## cristobalite-type BAsO4 (I-4), neutral As-on-B antisite, 30-atom cell, from the pure elements
LDA results
remark: doubtful: it includes the strain energy of another functional's geometry
formation energy: 5.50 eV

## tetragonal ordered SrHf0.5Ti0.5O3 (I4/m), neutral missing Ti atom, 40-atom cell, from the pure elements
r²SCAN results
formation energy: 17.22 eV